Ta_4 on TiN(111) whose next N layer is fully replaced by O, prior to any reaction with the substrate by RPBE (remark: the same calculation in r2SCAN+rVV10 missed its lab check; a much lower form may have been missed; a larger cell may hold a lower, longer shape; rests on an intact structure that is metastable against reacting with the surface; an idealized termination; the flat form isn't level) => energy of the heaped or upright form less the flat-lying form -0.44 eV
a 4-atom Ru cluster on bare α-Al2O3(0001), unreacted with the surface by PBEsol (remark: the same calculation in r2SCAN+rVV10 missed its lab check; the flat form isn't level) => energy of the heaped or upright form less the flat-lying form 1.15 eV